DFT results

When the WSi2(110)/w-GaN(0001)/WSi2(110) heterostructure under short-circuit boundary conditions (8 cation planes thick, tetragonal WSi2 strained to fit the film, abrupt single-domain model) is calculated with r2SCAN+rVV10 (remark: not checked against measurements), the minimum in-plane principal strain applied to the electrode to match the film (positive for tension) is 5.3 % and the higher principal misfit strain in the electrode fitted to the film (+ tensile, − compressive) is 6.1 %. We ran r2SCAN+rVV10 on tetragonal (P4mm) KNbO3(001) sandwiched between short-circuited Rh(001) electrodes (17 cation planes thick, ending in KO, fcc Rh strained to fit the film, abrupt single-domain model) (remark: not checked against measurements) and found that its minimum in-plane principal strain applied to the electrode to match the film (positive for tension) is 4.6 % and its higher principal misfit strain in the electrode fitted to the film (+ tensile, − compressive) is 4.6 %. We ran r2SCAN+rVV10 on a capacitor at V = 0 (film: wurtzite AlN (0001), both electrodes: NiSi2 (001) with Si termination) (8 cation layers thick, fluorite-structure NiSi2 strained to match the film, single domain with abrupt interfaces) (remark: not checked against measurements) and found that its minimum in-plane principal strain applied to the electrode to match the film (positive for tension) is 0.0 % and its higher principal misfit strain in the electrode fitted to the film (+ tensile, − compressive) is 3.9 %. We ran r2SCAN+rVV10 on a slab of hexagonal wurtzite GaN(0001) in contact on both sides with the Mo-terminated surface of short-circuited MoN(0001) electrodes (8 cation planes thick, NiAs-type MoN strained to fit the film, single domain) (remark: not checked against measurements) and found that its minimum in-plane principal strain applied to the electrode to match the film (positive for tension) is -3.4 % and its higher principal misfit strain in the electrode fitted to the film (+ tensile, − compressive) is -3.4 %. We ran r2SCAN+rVV10 on a short-circuited thin-film capacitor of (001)-oriented P4mm PbTiO3 contacted by the SrO planes of two SrRuO3(001) electrodes (21 cation-containing layers, TiO2 facing the electrodes, cubic SrRuO3 perovskite strained into registry with the film, atomically abrupt, monodomain) (remark: not checked against measurements) and found that its minimum in-plane principal strain applied to the electrode to match the film (positive for tension) is -1.0 % and its higher principal misfit strain in the electrode fitted to the film (+ tensile, − compressive) is -1.0 %. We ran r2SCAN+rVV10 on a short-circuited Mo(111)/Hf0.5Zr0.5O2(001)/Mo(111) capacitor with a polar Pca2_1 film (8 cation layers thick, ordered alloy, bcc Mo strained to match the film, abrupt interfaces, single domain, polarization referenced to cubic fluorite) (remark: not checked against measurements) and found that its minimum in-plane principal strain applied to the electrode to match the film (positive for tension) is -6.3 % and its higher principal misfit strain in the electrode fitted to the film (+ tensile, − compressive) is -0.9 %. We ran r2SCAN+rVV10 on a slab of hexagonal wurtzite Al0.67Sc0.33N(0001) in contact on both sides with the B-terminated surface of short-circuited ZrB2(0001) electrodes (film thickness: 8 cation planes, alloy order: zigzag minority-cation chains, electrodes: AlB2-type ZrB2 strained to the film, interfaces: abrupt, single domain) (remark: not checked against measurements) and found that its minimum in-plane principal strain applied to the electrode to match the film (positive for tension) is 2.8 % and its higher principal misfit strain in the electrode fitted to the film (+ tensile, − compressive) is 3.3 %. We ran r2SCAN+rVV10 on a shorted capacitor of polar (Pca21) ZrO2 (001) between Ru(0001) electrodes (8 cation planes thick, hcp Ru strained to fit the film, abrupt single-domain model, polarization counted from cubic fluorite) (remark: not checked against measurements) and found that its minimum in-plane principal strain applied to the electrode to match the film (positive for tension) is -5.5 % and its higher principal misfit strain in the electrode fitted to the film (+ tensile, − compressive) is 3.2 %. When a shorted capacitor of wurtzite Al0.67Sc0.33N (0001) between Ru(0001) electrodes (6 cation planes thick, ordered alloy with zigzag chains of the rarer cation, hcp Ru strained to fit the film, abrupt single-domain model) is calculated with r2SCAN+rVV10 (remark: not checked against measurements), the minimum in-plane principal strain applied to the electrode to match the film (positive for tension) is 0.3 % and the higher principal misfit strain in the electrode fitted to the film (+ tensile, − compressive) is 0.8 %. We ran r2SCAN+rVV10 on tetragonal (P4mm) BaTiO3(001) sandwiched between short-circuited Pt(001) electrodes (17 cation planes thick, ending in BaO, fcc Pt strained to fit the film, abrupt single-domain model) (remark: not checked against measurements) and found that its minimum in-plane principal strain applied to the electrode to match the film (positive for tension) is 0.8 % and its higher principal misfit strain in the electrode fitted to the film (+ tensile, − compressive) is 0.8 %. We ran r2SCAN+rVV10 on tetragonal (P4mm) PbZr0.5Ti0.5O3(001) sandwiched between short-circuited Cu(001) electrodes (17 cation planes thick, ending in PbO, ordered alloy, fcc Cu strained to fit the film, single domain) (remark: not checked against measurements) and found that its minimum in-plane principal strain applied to the electrode to match the film (positive for tension) is 0.0 % and its higher principal misfit strain in the electrode fitted to the film (+ tensile, − compressive) is 0.0 %. When a shorted capacitor of tetragonal (P4mm) PbTiO3 (001) between Pt(001) electrodes (25 cation planes thick, ending in TiO2, fcc Pt strained to fit the film, abrupt single-domain model) is calculated with r2SCAN+rVV10 (remark: not checked against measurements), the minimum in-plane principal strain applied to the electrode to match the film (positive for tension) is -1.4 % and the higher principal misfit strain in the electrode fitted to the film (+ tensile, − compressive) is -1.4 %.